1. gaseous AlCl(OiPr), name: chloro(isopropoxo)aluminium: binary-encounter-Bethe (BEB) theory on G0W0 levels//ωB97X-D3(BJ) (remark: this method missed its lab check) σ_max (total electron-impact ionization) 16.8 Å²
2. hydroxylated monoclinic ZrO2(-111), with 4.5 bridging OH per nm², surface O atom (bonded to H and Zr, and to Ti of the adsorbate; 0.9 Å above the adsorbate-free surface's top heavy atom) beside intact adsorbed TiCl4, coverage 0.75 per nm²: r2SCAN on r2SCAN+rVV10 geometries (remark: a bond of the surface opens) net Bader charge of the oxygen atom in the ground state -1.26 e, Bader charge of O with the core hole (hole charge included) -0.81 e
3. the gas-phase dissociation AsMe2(OSiMe3) → AsMe2 + OSiMe3: CCSD(T)//ωB97X-D3(BJ) (remark: not checked against measurements) BDE(0 K) 3.87 eV
4. rearranged form of amorphous HfO2 with F, recoil ejection of HfF from the surface, kick along the outward normal to the group HfF as a whole, which has 2 Hf-O and 3 Hf-F bonds to the surface and whose Hf lies 1.90 Å below the highest atom, 1.19 nm² cell at 0 K: r2SCAN+rVV10 on r2SCAN geometries (remark: not checked against measurements; a learned potential made the glass) energy required to fully detach neutral HfF without re-optimisation of either fragment 20.31 eV
5. a-ZrF₄, ligand transfer F* + SiCl2(CH3)2 → Cl* + SiFCl(CH3)2, which hands Cl to a top Zr atom (originally bonded to 6 F), surface unit cell of 1.39 nm²: RPBE//r2SCAN+rVV10 (remark: r2SCAN+rVV10 missed its lab check on barriers; one site of one small amorphous model) activation energy E_a, referenced to the adsorbed state 0.57 eV, transition-state energy relative to the separated reactants 1.05 eV, E_a,rev (from the adsorbed products) 0.69 eV, largest cumulative energy rise from any state to a later one on the reaction and desorption pathway 1.05 eV
6. a-SiO₂ (4.1 OH/nm²), etch step (*O)3SiF + CF2(g) → (*O)2SiF-CF2-*O (CF2 inserting into the Si-O back bond), reactive Si starting with F, O, O, O neighbours at 1.58, 1.60, 1.61, 1.63 Å, losing its 1.60 Å bond, 1.45 nm² simulation cell: HSE06-D3(BJ)//r2SCAN+rVV10 with a ωB97M-V cluster correction (remark: r2SCAN+rVV10 missed its lab check on barriers; one patch of a glass that a learned potential made; one site of one small amorphous model; the reference surface relaxed to a lower form; the surface is metastable, as it has a lower form) forward barrier from the adsorbed state 0.79 eV, transition-state energy relative to the separated reactants 0.66 eV, reverse barrier 0.85 eV, overall energy barrier (largest rise from any state to a later one) 0.79 eV
7. the gas-phase abstraction Mo((CH3)3CN)2Cl2 + H → Mo((CH3)3CN)2Cl + HCl: transition-state theory with Eckart tunneling on PW6B95-D3(BJ)//ωB97X-D3(BJ) (remark: not checked against measurements; overstated, as the saddle lies below the reactants) log₁₀ of the rate coefficient in cm³ molecule⁻¹ s⁻¹ at 100 °C in the high-pressure limit -9.3, log₁₀ of the rate coefficient in cm³ molecule⁻¹ s⁻¹ at 200 °C in the high-pressure limit -9.5, log₁₀ of the rate coefficient in cm³ molecule⁻¹ s⁻¹ at 300 °C in the high-pressure limit -9.8, log₁₀ of the rate coefficient in cm³ molecule⁻¹ s⁻¹ at 400 °C in the high-pressure limit -9.9
8. otherwise H-passivated (110) surface of Si, band of the bend of SiH bonded to Ge and two Si (2 modes per cell) beside the reacting site before the step B2H6(g) → BH3* + BH3(g) (at two bonded surface atoms (bare Ge and bare Ge)), 1.3 nm² supercell: r2SCAN+rVV10 intensity-weighted band center in the harmonic approximation 620 cm^-1, harmonic vibrational frequency upon H-to-D isotopic substitution 459 cm^-1
9. the reaction AlH(CH3)2* → Al(CH3)2* + H* on Al/Sc-terminated Al3Sc(111) precovered with 10.3 Sc per nm², 1.16 nm² cell: harmonic transition-state theory on r2SCAN+rVV10//rev-vdW-DF2 (remark: the same calculation in rev-vdW-DF2 missed its lab check on clean surfaces' barriers; the program warned about an electronic state; it may split as it lands; may include the slab's own magnetism) 200 °C forward rate constant, log10(k/s⁻¹) 11.6, 300 °C forward rate constant, log10(k/s⁻¹) 12.0, 400 °C forward rate constant, log10(k/s⁻¹) 12.2
10. β-phase Si₃N₄(0001) at coverages of 6.0 NH₂ nm⁻² and 6.0 NH nm⁻², reaction N-H* + N-Ti(NMe2)3* → (N)2Ti(NMe2)2* + HNMe2 (later ligand exchange; following N-H* + Ti(NMe2)4 → N-Ti(NMe2)3* + HNMe2; the grafted Ti is bonded to one NH of the surface), 1.50 nm² surface cell: HSE06-D3(BJ)//r2SCAN+rVV10 with a ωB97M-V cluster correction (remark: not checked against measurements; may be largely strain) reaction energy to the separated products 0.55 eV, reaction energy excluding product desorption 0.17 eV, energy cost of releasing the product molecule from the surface into the gas phase 0.38 eV
11. regular Si-O bond in the near-interface region of SiO₂ on the polar surfaces of GaN, 1.3 Å into the amorphous SiO2 from interface 1, the Ga face, (0001), of GaN against SiO2, total charge 0, reaction: Si-O + NH3 → Si-NH2 + H-O: r²SCAN (remark: one path at one site in one model; only H's modes are counted, with one too many at the saddle; not checked against measurements) zero-point energy contribution to the forward reaction barrier for hydrogen (¹H) -0.048 eV, ZPE(TS) − ZPE(initial state), D isotope -0.034 eV, zero-point correction to the reverse barrier with hydrogen 0.002 eV, zero-point shift of the backward barrier, ²H 0.001 eV, ZPE correction to the reaction energy (H) -0.050 eV, zero-point energy contribution to ΔE of reaction, with deuterium -0.035 eV
12. F atom transfer from adsorbed Al(CH₃)₂F to the Al-terminated NiAl(100) surface, leaving Al(CH₃)₂*: optB88-vdW//rev-vdW-DF2 (remark: this method puts whole depositions too far uphill) ΔE_rxn (species adsorbed separately) -0.13 eV
13. one Si atom replacing C in the vicinity of the SiO₂/4H-SiC(1-100) interface, in 4H-SiC, 1.0 Å from interface 2, site coordinated by 4 Si: TASK (remark: one site in one model; the same calculation in HSE06 missed its lab check) thermodynamic charge-state transition energy (+1/0) measured from the valence band top of 4H-SiC 0.20 eV
14. HCO adsorbed on Ru(10-15) precovered with 8.9 CO per nm², 1.35 nm² cell: rev-vdW-DF2 (remark: the layer rearranges into a higher form than its reference, and a lower one may exist; the search may have missed a lower arrangement of the layer) net atoms-in-molecules (AIM) charge of the adsorbate -0.73 e, ΔWF on adsorption -0.10 eV, highest harmonic vibrational frequency of the adsorbate 2064 cm^-1
15. anatase TiO2 with 3 P for Ti and 1 Li for Ti in 16 formula units, lowest arrangement found, stress-free: HSE06 on r2SCAN+rVV10 geometries (remark: the same calculation in r2SCAN+rVV10 missed its lab check; the rutile cell can't hold a distortion that may lower it; these methods wrongly put other TiO2 phases below rutile) E − E_rutile -61.9 meV per formula unit
16. amorphous phase of In-Ga-Zn-O with 1:4:1 cation stoichiometry, O atom (bonded to 3 Ga; 3.43 Å from the defect) at an O vacancy (charge +2; the missing O was bonded to 3 Ga; nearest metals Ga at 2.4 Å, Ga at 2.8 Å, Ga at 2.9 Å, Ga at 3.2 Å and Ga at 3.3 Å): r²SCAN (remark: not checked against measurements; a learned potential made the glass; includes a lasting rearrangement of the glass; without the cell's charged background, about 0.2 eV higher per unit of positive charge; with the core hole its sign may differ) initial-state O 1s core-level binding energy shift relative to the O average in the defect-free film -0.09 eV, O 1s BE shift (initial state only, same atom, defective minus pristine) 0.02 eV
17. rhombohedral Bi2Se3 (R-3m), Be on Bi's site: DD-RSH-CAM Be–Se nearest-neighbour bond length for charge +1 2.23 Å, distance of the Be atom from the lattice site, charge +1 0.91 Å, Be–Se nearest-neighbour bond length for charge -1 2.19 Å, distance of the Be atom from the lattice site, charge -1 1.03 Å
18. reaction Ni(tmeda)Cl2* → NiCl2* + tmeda* on Ni/Si-terminated NiSi(111) precovered with 2.6 N(CH3)2 per nm², 1.54 nm² cell, tmeda: tetramethylethylenediamine: harmonic transition-state theory on RPBE//rev-vdW-DF2 (remark: an adsorbed state may be short-lived; the path may rise further; only an estimate, as no saddle converged; may be too fast, as any rise to the separated fragments isn't counted; may be bound too weakly, as this method favours another spin; the reactant is unbound in this method, so this means little) 200 °C forward rate constant, log10(k/s⁻¹) 3.1, 300 °C forward rate constant, log10(k/s⁻¹) 4.7, 400 °C forward rate constant, log10(k/s⁻¹) 5.8
19. amorphous Ga-Zn-O with Ga:Zn = 1:5, Zn atom (neighbours O at 1.94, 1.98 and 2.05 Å; H at 1.66 Å; nearest metal Zn at 2.84 Å; 1.66 Å from the defect) at an O vacancy holding two H (charge 0; as two H on metals; the missing O was bonded to 2 Ga and 1 Zn; nearest metals Ga at 1.8 Å, Zn at 2.0 Å, Ga at 2.8 Å, Zn at 3.2 Å and Zn at 3.3 Å): r2SCAN ΔSCF (remark: not checked against measurements; a learned potential made the glass; includes a lasting rearrangement of the glass) Zn 2p XPS binding energy shift vs. the mean over Zn atoms in the defect-free film 0.20 eV
20. hydroxylated anatase TiO₂(001) (4.7 terminal OH nm⁻²), reaction OH* + H2S → SH* + H2O (surface group's replacement), surface cell area 1.28 nm²: transition-state theory on HSE06-D3(BJ)//r2SCAN+rVV10 (remark: not checked against measurements; the products lie above the transition state) log10 of the reaction rate per free site in s⁻¹ from the gas at 1 Torr and 100 °C -3.3, log10 of the reaction rate per free site in s⁻¹ from the gas at 1 Torr and 200 °C -2.2, log10 of the reaction rate per free site in s⁻¹ from the gas at 1 Torr and 300 °C -1.4, log10 of the reaction rate per free site in s⁻¹ from the gas at 1 Torr and 400 °C -0.8, log10[k(100 °C)/s⁻¹], starting from the adsorbed state 0.8, log10[k(200 °C)/s⁻¹], starting from the adsorbed state 3.2
21. cubic zinc(II) selenide, Cu-for-Zn substitution (CuZn), ground-state structure at each charge state q: DD-r2SCAN (remark: not checked against measurements) relaxation volume for q = -1, E_F at the VBM -4.8 Å3, ΔV_rel (q = -1, E_F = E_C) -16.0 Å3, slope of defect formation energy vs. (001) biaxial tensile strain, charge state -1, Fermi level at VBM 16 meV/%, strain coefficient of the formation energy for uniaxial stress along [110], tension positive, charge state q = -1, E_F = VBM 8 meV/%
22. cubic germanium (Fd-3m), interstitial silver atom at a 30° Shockley partial dislocation, Burgers vector 1/6⟨112⟩, line along ⟨110⟩, glide plane (111), core structure: glide set, with its core atoms paired along the line, one defect per 16.1 Å of line: HSE06 on r2SCAN geometries (remark: the same calculation in r2SCAN missed its lab check in Si; an electronic state is unsure) dislocation binding energy of the defect with charge +1, positive if attractive 1.12 eV
23. cubic iridium (Fm-3m), Sn solute atom at the (111) surface, unreconstructed stepped (332) slab, type-B close-packed step edge with a triangular microfacet, terraces 12.5 Å across, 8.1 Å of step per Sn atom: r2SCAN+rVV10 on rescaled PBEsol geometries (remark: this method missed its lab check) energetic preference for the best step site over the best terrace site (positive for accumulation at steps) 0.78 eV, change in step energy per unit length on moving Sn from the terrace to the step -95 meV/Å, log10 of the step-to-terrace site occupancy ratio (most stable site of each, dilute Boltzmann estimate at 25 °C) 13.1, log10 of the step-to-terrace site occupancy ratio (most stable site of each, dilute Boltzmann estimate at 200 °C) 8.3, log10 of the step-to-terrace site occupancy ratio (most stable site of each, dilute Boltzmann estimate at 400 °C) 5.8
24. gaseous InMe(OtBu), name: (tert-butoxo)(methyl)indium: G0W0@ωB97X-D3(BJ)//ωB97X-D3(BJ) (remark: not checked against measurements) electron binding energy of occupied level 19, numbered downward from the highest with degenerate levels taken together 24.6 eV, electron binding energy of occupied level 20, numbered downward from the highest with degenerate levels taken together 29.3 eV